First-principles data

formula & case & functional & remark & E$_{B}$(O 1s) − ⟨E$_{B}$(O 1s, defect-free film)⟩ [eV] \\
\hline
amorphous InGaZnO$_{4}$ generated with a cooling rate of 3 K/ps & O atom (neighbours Ga at 1.87 Å (which has 4 O), In at 2.17 Å (5 O), In at 2.20 Å (5 O), Zn at 2.36 Å (4 O)), melt-quench model no. 3, without defects & LAK ΔSCF on r²SCAN geometries & not checked against measurements; a learned potential made the glass & -0.15 \\